F-covered TiN(111) with all sites of the next N plane occupied by F, butanethiol adsorbed, 0.93 nm² supercell
functional: r2SCAN+rVV10
shortest distance from the molecule's H to the surface's F: 2.52 angstrom
net Bader charge of the adsorbed molecule: 0.03 e